Computed values

PET-OMat-S (machine-learned potential) run on tetragonal NaMgAs [P4/nmm] finished: shear modulus (Hill average) = 19.21 GPa, Young's modulus (Hill average) = 48.14 GPa, elastic constant C11 = 71.80 GPa, elastic constant C12 = 6.71 GPa, elastic constant C13 = 18.60 GPa, elastic constant C33 = 60.61 GPa